Crystal & Symmetry & Theory & V/N [Å³/atom] \\
\hline
orthorhombic TiAlCa2O5 & Ima2, no. 46 & r2SCAN meta-GGA & 12.2 \\